First-principles data

compound, case, theory, remark, vacuum-level shift upon adsorption (vs. the adsorbate-free surface) [eV]
amorphous SiO2 with 4.1 OH per nm², "reacted C2H2 (inserted into a surface Si-O bond), coverage 0.69 per nm²", r²SCAN on r²SCAN+rVV10 geometries, "one small patch, and a learned potential made the glass; the surface is metastable, as it has a lower form; other products may be lower", -0.13
amorphous HfO2 bearing 6.7 OH groups per square nanometer, "reacted XeF2 (split into Xe (with no bond to the surface) and 2 × F (on Hf)), coverage 0.84 per nm²", r²SCAN on r²SCAN+rVV10 geometries, "one small patch, and a learned potential made the glass; other products may be lower", 0.53
hydroxylated alpha-phase Al2O3 (0001) with 15.3 × 10¹⁴ bridging OH groups per cm², "adsorbed product of the step O-H* + SiMe3Cl → O-SiMe3* + HCl, coverage 0.73 per nm²", r²SCAN on r²SCAN+rVV10 geometries, the product may have lower forms, 0.28